formula	space group	case	theory	remark	result
ZrGeSe3S	Cmc21	at 600 K	r2SCAN+rVV10	-	κ_L 3.5 W m⁻¹ K⁻¹; phonon thermal conductivity of the isotopically pure crystal 3.5 W m⁻¹ K⁻¹; lattice contribution to the thermal conductivity with 100 nm grains 2.5 W m⁻¹ K⁻¹; phonon thermal diffusivity 2.1 mm²/s; C_V 1.69 MJ/(m³ K); anharmonic phonon linewidth as a percentage of phonon frequency (weighted by heat capacity) 2.1
Y3ONS2	C2/m	at T = 600 K	DFT-r2SCAN	-	κ_L 3.7 W m⁻¹ K⁻¹; phonon thermal conductivity of the isotopically pure crystal 3.7 W m⁻¹ K⁻¹; lattice contribution to the thermal conductivity with 100 nm grains 2.8 W m⁻¹ K⁻¹; phonon thermal diffusivity 1.8 mm²/s; C_V 2.04 MJ/(m³ K); anharmonic phonon linewidth as a percentage of phonon frequency (weighted by heat capacity) 2.6
GaScSr2Se5	Cmc21	at T = 600 K	r2SCAN+rVV10	-	κ_L 1.1 W m⁻¹ K⁻¹; phonon thermal conductivity of the isotopically pure crystal 1.1 W m⁻¹ K⁻¹; lattice contribution to the thermal conductivity with 100 nm grains 0.99 W m⁻¹ K⁻¹; phonon thermal diffusivity 0.71 mm²/s; C_V 1.60 MJ/(m³ K); anharmonic phonon linewidth as a percentage of phonon frequency (weighted by heat capacity) 3.8
Ta15Ba2O32	R-3	at T = 600 K	DFT-r2SCAN	metallic, and in good metals electrons carry most of the heat; the lattice part leaves out scattering by electrons, so may be too high	κ_L 1.4 W m⁻¹ K⁻¹; phonon thermal conductivity of the isotopically pure crystal 1.4 W m⁻¹ K⁻¹; lattice contribution to the thermal conductivity with 100 nm grains 1.2 W m⁻¹ K⁻¹; phonon thermal diffusivity 0.46 mm²/s; C_V 3.01 MJ/(m³ K); anharmonic phonon linewidth as a percentage of phonon frequency (weighted by heat capacity) 4.4
YBa2S3	C2/m	at T = 300 K	r2SCAN+rVV10	metallic, and in good metals electrons carry most of the heat; the lattice part leaves out scattering by electrons, so may be too high	lattice thermal conductivity κ_L in the a direction 6.5 W m⁻¹ K⁻¹; lattice thermal conductivity along the b axis 5.9 W m⁻¹ K⁻¹; κ_lat (c axis) 6.0 W m⁻¹ K⁻¹
CoMn2O6	C2/m	at 600 K	r2SCAN+U+rVV10	-	κ_L 46 W m⁻¹ K⁻¹; phonon thermal conductivity of the isotopically pure crystal 46 W m⁻¹ K⁻¹; lattice contribution to the thermal conductivity with 100 nm grains 31 W m⁻¹ K⁻¹; phonon thermal diffusivity 13 mm²/s; C_V 3.62 MJ/(m³ K); anharmonic phonon linewidth as a percentage of phonon frequency (weighted by heat capacity) 0.80
MgSnAs2O8	C2/m	at T = 300 K	DFT-r2SCAN	-	lattice thermal conductivity κ_L in the a direction 8.3 W m⁻¹ K⁻¹; lattice thermal conductivity along the b axis 12 W m⁻¹ K⁻¹; κ_lat (c axis) 6.6 W m⁻¹ K⁻¹
AlBa3P3	Cmce	at T = 600 K	r2SCAN+rVV10	-	lattice thermal conductivity κ_L in the a direction 0.81 W m⁻¹ K⁻¹; lattice thermal conductivity along the b axis 0.83 W m⁻¹ K⁻¹; κ_lat (c axis) 0.89 W m⁻¹ K⁻¹
InLaS3	P21/m	at T = 600 K	r2SCAN+rVV10	-	lattice thermal conductivity κ_L in the a direction 1.2 W m⁻¹ K⁻¹; lattice thermal conductivity along the b axis 1.7 W m⁻¹ K⁻¹; κ_lat (c axis) 1.1 W m⁻¹ K⁻¹
Mg11Ba6F34	P-1	at T = 300 K	DFT-r2SCAN	-	κ_L 1.8 W m⁻¹ K⁻¹; phonon thermal conductivity of the isotopically pure crystal 1.8 W m⁻¹ K⁻¹; lattice contribution to the thermal conductivity with 100 nm grains 1.5 W m⁻¹ K⁻¹; phonon thermal diffusivity 0.67 mm²/s; C_V 2.66 MJ/(m³ K); anharmonic phonon linewidth as a percentage of phonon frequency (weighted by heat capacity) 3.4
Ni2MgO3	Immm	at T = 300 K	r2SCAN+U	-	κ_L 35 W m⁻¹ K⁻¹; phonon thermal conductivity of the isotopically pure crystal 36 W m⁻¹ K⁻¹; lattice contribution to the thermal conductivity with 100 nm grains 14 W m⁻¹ K⁻¹; phonon thermal diffusivity 9.9 mm²/s; C_V 3.54 MJ/(m³ K); anharmonic phonon linewidth as a percentage of phonon frequency (weighted by heat capacity) 1.1
Ti2La2O7	C2/m	at T = 300 K	DFT-r2SCAN	-	κ_L 3.8 W m⁻¹ K⁻¹; phonon thermal conductivity of the isotopically pure crystal 3.8 W m⁻¹ K⁻¹; lattice contribution to the thermal conductivity with 100 nm grains 3.0 W m⁻¹ K⁻¹; phonon thermal diffusivity 1.9 mm²/s; C_V 1.97 MJ/(m³ K); anharmonic phonon linewidth as a percentage of phonon frequency (weighted by heat capacity) 3.0